Calculated properties

Y2Rh3PdIn2 (space group P3m1), neutral palladium interstitial (Pd_i), 32-atom supercell | DFT (r2SCAN) | density of electronic states g(E) within roughly 0.4 eV on either side of the Fermi level: 0.536 states/eV per atom
TiV2Ir (space group F-43m), neutral iridium vacancy defect (Va_Ir), 32-atom supercell | DFT (r2SCAN) (remark: doubtful) | average nearest-neighbor outward relaxation at the defect site: -0.167 Å | displacement d_max of the most displaced host atom: 0.363 Å
antimony(V) selenide (space group C2/m) | rev-vdW-DF2 (remark: doubtful) | mean nearest-neighbor separation: 2.673 Å | a: 13.81 Å | c: 8.308 Å
ScAu8Ga2 (space group C2/m), (001) surface plane, 13.0 Å thick film | HISS (remark: doubtful: it includes the strain energy of another functional's geometry) | γ_surf: 0.9 J/m^2
Mg3FeO4 (space group Pm-3m) | LAK | magnetic moment per atom: 0.5 μ_B/atom
HfSn2S2Se4 (space group P3m1), substitutional chlorine on the sulfur site (ClS) (next to 3 Hf), 1 in every 8 substituted | optB86b-vdW (remark: doubtful: it includes the strain energy of another functional's geometry) | energy of substitution: 0.0 eV
Ti3Si (space group Cmcm), substitutional arsenic on the silicon site (AsSi), 1 in every 8 substituted | DFT-PBEsol | density of electronic states g(E) within roughly 0.4 eV on either side of the Fermi level: 1.075 states/eV per atom
Ra2ScWO6 (space group Fm-3m), substitutional niobium on the tungsten site (NbW), 1 in every 4 substituted | HSE03 | density of electronic states g(E) within roughly 0.4 eV on either side of the Fermi level: 0.239 states/eV per atom
IrPt4Ni7 (space group P-3m1) | MACE-MPA-0 (machine-learned potential) | formation energy: 0.0 eV per atom
BaPdGe3 (space group I4mm), (100) surface, 9.1 Å film | DFT (r2SCAN) | calculated VBM–CBM gap: 0.0 eV
Ta3WRu2, (101) film, about 9 Å thick ({310} on the underlying cubic axes) | HSE03 | work function Φ: 4.3 eV
Sn4GeSe5 (space group I4), (100) surface, 13.9 Å film | DFT (r2SCAN) | calculated Eg^dir: 0.880 eV
La3Pd2NiSn3 (space group P-62m) | DFT-PBEsol | lowest q = 0 optical phonon frequency ν_opt (minus sign if imaginary): 88.01 cm^-1
Sn5S8Se2 (space group C2/m), two-dimensional crystal, 1L | HSE06+D3(BJ) (remark: doubtful: it includes the strain energy of another functional's geometry) | formation energy: -0.5 eV per atom
LaScGa2 (space group Fm-3m), neutral hydrogen interstitial defect (H_i), 32-atom cell, chemical potentials of the pure elements | rev-vdW-DF2 (remark: doubtful: it includes the strain energy of another functional's geometry) | formation enthalpy: 0.2 eV
La2Y2O (space group P4/mmm) | DFT (r2SCAN) | a: 5.406 Å | c: 4.618 Å
BaGaAlTe4 (space group P4/nbm), (100) surface plane, 8.4 Å thick film | DFT (r2SCAN) | γ_surf: 0.2 J/m^2
Cu2CdSnSTe3 (space group Cm), substitutional bismuth on the tellurium site (BiTe) (site 2 of 2), 1 in every 12 substituted | DFT-PBEsol | energy of substitution: 1.1 eV
In2SnSe (space group I-42d) | DFT-PBEsol | formation energy: -0.2 eV per atom
Zr3W3Al2C4 (space group P3m1), substitutional tantalum on the zirconium site (TaZr) (site 2 of 3), 1 in every 12 substituted | DFT (r2SCAN) | energy of substitution: 0.3 eV
BeCdHg6Se8 (space group P-42m), neutral hydrogen interstitial defect (H_i), 32-atom cell, chemical potentials of the pure elements | TM (remark: doubtful: it includes the strain energy of another functional's geometry) | formation enthalpy: 1.1 eV
TeSe2, two-dimensional crystal | WC | VBM depth below vacuum: 5.4 eV
SrRhBi (space group P2_1/m) | r²SCAN+SOC | formation energy: -0.6 eV per atom
ZrPd3 (space group I4/mmm) | DFT-PBEsol | calculated VBM–CBM gap: 0.0 eV
ZrNbI6 (space group C2/m) | r²SCAN+D3(BJ) | a: 7.274 Å | b-axis length: 12.60 Å | c: 6.356 Å | density: 5.389 g/cm³ | mean nearest-neighbor separation: 2.856 Å | average distance d_avg from Zr to the 8 nearest atoms: 2.963 Å
FeCo2PdNi4 (space group P-4m2), neutral nickel-on-iron antisite defect (NiFe), 32-atom cell, chemical potentials of the pure elements | DFT (r2SCAN) | formation enthalpy: 0.6 eV
LaCuAuGe2 (space group I-4m2) | DFT (LDA) | calculated VBM–CBM gap: 0.0 eV
BaCaO2 (space group Pnma), (010) surface plane, 3.7 Å thick film | DFT-PBEsol | conduction band minimum below the vacuum level: 1.0 eV
Nb5Se4 (space group I4/m), substitutional rhenium on the niobium site (ReNb) (7-fold site), 1 in every 15 substituted | hybrid DFT (HSE06) | energy of substitution: 2.5 eV
TaW3S4Se4 (space group Cm) | rVV10 | formation energy: -0.7 eV per atom
In5AlAs3Sb3 (space group Amm2), (110) surface plane, 8.2 Å thick film | DFT (r2SCAN) (remark: doubtful: it includes the strain energy of another functional's geometry) | γ_surf: 0.3 J/m^2
MgMnSn (space group P4/nmm), substitutional calcium on the magnesium site (CaMg), 1 in every 8 substituted | DFT-PBEsol | energy of substitution: -0.4 eV